Calculated properties

1. Cl18 K2 Nb6 Y1 in R-3: DFT-HSE06 largest sphere-integrated Nb moment magnitude 0.11 Bohr magnetons
2. Sr4Al5Ge6 in Cmc21: DFT-r2SCAN intraband plasma frequency 2.40 eV, root mean square (RMS) electron velocity on the Fermi surface 4.64 ×10⁵ m/s, bulk resistivity × electron mean free path 44.5 ×10⁻¹⁶ Ω m², lowest plasma frequency ω$_{p}$ 1.45 eV, largest principal plasma frequency 3.60 eV, resistivity × MFP along the best axis 23.4 ×10⁻¹⁶ Ω m²
3. Cs2VOF4·H2O in C2/c: r2SCAN+U electron effective mass at 8° from [10−1] 4.7 m₀, electron effective mass at 13° from [101] 11 m₀
4. La8AuAl2 in C2/m: DFT-r2SCAN lanthanum 5d density of states at the Fermi energy per eV per lanthanum atom 0.83, lanthanum 4f density of states at the Fermi energy per eV per lanthanum atom 0.10, gold 5d density of states at the Fermi energy per eV per gold atom 0.081, aluminum 3p density of states at the Fermi energy per eV per aluminum atom 0.26